Compound & Symmetry & Method & Splitting of the top two valence bands [eV] \\
\hline
HgAsP & R3m & r2SCAN+rVV10 & 1.02 \\
monoclinic MgAg$_{2}$Rb$_{2}$Br$_{6}$ & C2/m, #12 & r2SCAN+rVV10 & 0.01 \\
orthorhombic MgNa$_{2}$Cl$_{4}$ & Pbam, #55 & r2SCAN & 0.00 \\
triclinic C$_{24}$H$_{20}$O$_{10}$S$_{2}$ & P-1, #2 & r2SCAN+rVV10 & 0.26 \\
orthorhombic NbTiRbO$_{5}$ & Pnma, #62 & r2SCAN & 0.00 \\
C18H16ClN2OP & P-1 & r2SCAN+rVV10 & 0.00 \\
Na2BiAuCl6 & P1 & r2SCAN+rVV10 & 0.33 \\
orthorhombic CuAgCs$_{2}$Br$_{4}$ & Fddd, #70 & r2SCAN+rVV10 & 0.00 \\
rhombohedral ordered BaTe$_{0.5}$S$_{0.5}$ & R3m, #160 & r2SCAN+rVV10 & 0.00 \\
triclinic C$_{22}$H$_{20}$N$_{2}$O$_{18}$U$_{2}$ & P-1, #2 & r2SCAN+rVV10 & 0.06 \\
monoclinic HfSc$_{3}$Ag$_{3}$S$_{8}$ & C2/m, #12 & r2SCAN & 0.31 \\
monoclinic YHF$_{10}$B$_{2}$ & P2$_{1}$/m, #11 & r2SCAN & 0.05 \\